Simulation summary

Q: What does harmonic transition-state theory on rev-vdW-DF2 give for CH3C(C)CH2* decomposition to CH2C(C)CH2* + H* over Mo/N-terminated β-Mo2N(001) (remark: this method missed its lab check on barriers)?
A: The log10 of the forward rate coefficient in s⁻¹ at 200 °C is 9.9, the log10 of the forward rate coefficient in s⁻¹ at 300 °C is 10.4, the log10 of the forward rate coefficient in s⁻¹ at 400 °C is 10.7 and the log10 kb (s⁻¹ per site, unit coverages) at 300 °C is 4.9.

Task: estimate the transition-state theory on r2SCAN+rVV10 result for one He atom in glassy Si2N2O (at the bottleneck of one simulation cell, within a ring of 6 Si, 5 N and 1 O, centered 1.97 Å from the nearest atom of the unperturbed glass, shortest contact He···O 2.09 Å) (remark: not checked against measurements; a learned potential made the glass; uncertain by an order of magnitude or more; a real film may be far more permeable).
Answer: log10 of that cell's dilute-gas permeability in mol/(m s Pa) at 25 °C -26.4, log10 of that cell's dilute-gas permeability in mol/(m s Pa) at 200 °C -21.6, log10 of that cell's dilute-gas permeability in mol/(m s Pa) at 400 °C -19.2 and log10 of that cell's dilute-gas permeability in mol/(m s Pa) at 900 °C -16.7

Task: estimate the r2SCAN meta-GGA result for InP (F-43m) (isotropic in-plane tensile strain, (111) orientation, out-of-plane lattice spacing optimized).
Answer: interatomic distance of the most elongated In-P neighbor pair at 22% applied biaxial strain 2.998 Å, interatomic distance of the most elongated In-P neighbor pair at 24% applied biaxial strain 3.042 Å and interatomic distance of the most elongated In-P neighbor pair at 26% applied biaxial strain 3.088 Å

Task: estimate the DFT (PBEsol) result for Hf-alloyed SrTiO3 perovskite with 1 Hf on the Ti sublattice per 4 formula units (epitaxial (001) film, -1% misfit strain, single-domain P1 phase, pseudocubic frame with a ≤ b, at 0 K and constant strain) (remark: the same calculation in r2SCAN+rVV10 missed its lab check; functionals give different space groups; for one orientation of the dopants; the cell is polar, so this may be a frozen ferroelectric's response; omits the quantum motion that keeps real SrTiO3 non-polar).
Answer: avg. static dielectric constant κ 281, static dielectric constant perpendicular to the film 44.9, εs along a 386, static dielectric constant along b 413 and static k value in the c direction 44.9

Q: What does r2SCAN meta-GGA give for a carbon divacancy in 4H-CSi (P63mc) (C(k) and C(k) sites, total magnetization 1 μ_B (q = +1) and 0 μ_B (q = 0)) (remark: such values missed their lab check)?
A: The Franck–Condon relaxation energy in charge state +1 after a vertical transition from charge state 0 is 0.45 eV, the S (q = +1, from the q = 0 geometry) is 8.9, the effective vibrational quantum ħΩ at charge +1 along the generalized coordinate Q between charge states +1 and 0 is 44 meV, the Franck–Condon relaxation energy in charge state 0 after a vertical transition from charge state +1 is 0.48 eV, the S (q = 0, from the q = +1 geometry) is 8.6 and the effective vibrational quantum ħΩ at charge 0 along the generalized coordinate Q between charge states +1 and 0 is 49 meV.

Q: What does r2SCAN meta-GGA give for an O atom (bonded to 3 In and 1 Zn at 2.00 to 2.19 Å) in amorphous In-Ga-Zn-O (In:Ga:Zn = 2:1:3) (pristine, quenched model 1) (remark: such values missed their lab check; a learned potential made the glass)?
A: The C_Q(¹⁷O) is 1.90 MHz and the EFG asymmetry parameter η is 0.18.

Q: What does r2SCAN+rVV10//rev-vdW-DF2 give for solid Al(NH3)Cl3 (molecular crystal, space group Pbca, 8 formula units per primitive cell) (remark: the same calculation in rev-vdW-DF2 missed its lab check on differences between like compounds; melting and decomposition are ignored)?
A: The log10 vapour pressure (Pa) at 25 °C is -4.5, the log10 vapour pressure (Pa) at 125 °C is 0.3, the log10 vapour pressure (Pa) at 175 °C is 1.8, the log10 vapour pressure (Pa) at 225 °C is 3.1 and the equilibrium sublimation temperature at p = 1 Torr is 459 K.

Task: estimate the DFT (PBEsol) result for polar orthorhombic (Pca21) Hf0.5Zr0.5O2 with Be on 9.38% of the cation sites and compensating vacancies on 4.69% of the O sites (stress-free, one quasi-random Zr15Hf14Be3O61 cell) (remark: not checked against measurements).
Answer: arithmetic mean of the Voigt and Reuss bulk moduli 191 GPa and GH 85 GPa

Task: estimate the scalar-relativistic Hartree-Fock result for an isolated pair of neutral Cd and Sb atoms (lowest electronic state found, head-on collision, by centre-of-mass energy) (remark: not checked against measurements).
Answer: internuclear separation at closest approach for E = 1 eV 2.447 Å, internuclear separation at closest approach for E = 3 eV 2.176 Å, internuclear separation at closest approach for E = 10 eV 1.837 Å, internuclear separation at closest approach for E = 30 eV 1.540 Å, internuclear separation at closest approach for E = 100 eV 1.245 Å and internuclear separation at closest approach for E = 300 eV 0.993 Å

Task: estimate the HSE06 ΔSCF on r2SCAN geometries result for an In atom (neighbours O at 2.06, 2.09, 2.12 and 2.22 Å; H at 1.82 Å; nearest metal In at 3.20 Å; 1.82 Å from the defect) at an O vacancy holding two H (charge 0; as one H on metal and a hydroxyl; the missing O was bonded to 3 In; nearest metals In at 2.0 Å, In at 2.1 Å, In at 2.3 Å, Zn at 3.0 Å and Zn at 3.2 Å) in non-crystalline InGaZnO4 (remark: not checked against measurements; a learned potential made the glass; it may ionize in a larger cell; includes a lasting rearrangement of the glass).
Answer: core-electron binding energy shift ΔCEBE of In 3d from the In mean in the defect-free film -0.12 eV

Task: estimate the DD-r2SCAN result for a Hg dopant on a Si site in zinc-blende GeSi (atomically ordered alloy, net magnetization 2 μB/cell (q = 0), 1 μB/cell (q = -1)) (remark: the spin is unsure; such values missed their lab check).
Answer: FWHM at 0 K of the luminescence from electron capture by a centre of charge 0 0.07 eV and free-to-bound emission linewidth at 0 K (hole capture in charge state -1) 0.06 eV

Task: estimate the r2SCAN meta-GGA result for a substitutional vanadium atom in diamond cubic Si (Fd-3m) (remark: this charge state isn't settled).
Answer: shortest V–Si bond length, q = 0 2.45 Å and V off-site displacement, q = 0 0.30 Å